First-principles data

1. Mo2NbO10V (space group #99), Vac(O)[0] (next to 1 Nb), vs. pure elements, 28 atoms/cell: r²SCAN E_f 5.46 eV
2. LaPdGeN (space group P4/nmm), (100) surface, 5.9 Å film: vdW-DF-cx density of states within about 0.2 eV of the Fermi energy 0.411 states/eV per atom
3. Au2Ca7Pd2 (space group #44): HSE06 density of states within about 0.4 eV of the Fermi energy 0.441 states/eV per atom
4. Au3Sb2 (space group R-3m), (11-20) surface, 4.0 Å film: r²SCAN surface formation energy 0.71 J/m²
5. Sr5CaZn6 (space group Cmmm), (100) surface, 8.0 Å film: r²SCAN mean nearest-neighbor separation 3.201 Å, distance between the top and bottom atomic planes of the slab 5.563 Å, minimum nearest-neighbour distance 3.057 Å
6. Mg2NSr6 (space group #225), Sr(i)[0], 36-atom host supercell: LDA density of states within about 0.4 eV of the Fermi energy 0.945 states/eV per atom
7. GaGe2V5 (space group #15), Vac(V)[0] (6-fold site), vs. pure elements, 32 atoms/cell: SevenNet-l3i5 (machine-learned potential) E_f 1.71 eV
8. Sc2SiSe (space group R-3m): LDA density of states within about 0.2 eV of the Fermi energy 0.261 states/eV per atom, mean magnitude of the group velocity on the Fermi surface 4.830 10⁵ m/s